First-principles data

DFT (r2SCAN) gives a neutral O interstitial in Ba3SbO6 (space group R-3) (30-atom cell) a density of states within about 0.4 eV of the Fermi level of 0.527 states/eV per atom.
DFT (r2SCAN) predicts that neutral Cu_N in rhombohedral Zr4CuC2N (space group R-3m, #166) (supercell of 32 atoms) has a density of states within about 0.4 eV of the Fermi level of 0.407 states/eV per atom.
hybrid DFT (HSE06) gives neutral V_Ga (site 1 of 4) in tetragonal Y2AgGa9 (space group P4/mmm, #123) (supercell of 24 atoms) a density of states within about 0.4 eV of the Fermi level of 0.295 states/eV per atom.
hybrid DFT (HSE06) gives neutral Au_Sn (site 2 of 5) in monoclinic PdAu3Cu3Sn5 (space group Cm, #8) (supercell of 36 atoms) a density of states within about 0.4 eV of the Fermi level of 0.335 states/eV per atom.
DFT (PBEsol) gives rhombohedral BaAg3Te3 (space group R-3, #148) a density of states within about 0.4 eV of the Fermi level of 0.564 states/eV per atom.
DFT-LDA predicts that P substituting for Se in Rh3Bi2Se2 (space group C2/m) (25% P) has a density of states within about 0.4 eV of the Fermi level of 0.497 states/eV per atom.
SOGGA predicts that tetragonal AgCu2MnSe4 (space group I-42m, #121) has a density of states within about 0.4 eV of the Fermi level of 0.519 states/eV per atom, a spin polarisation near the Fermi level of 45.49 % and a largest spin moment on one atom of 2.661 μB.
hybrid DFT (HSE06) gives orthorhombic Ba3Ge2Si2 (space group Immm, #71) a density of states within about 0.4 eV of the Fermi level of 0.441 states/eV per atom.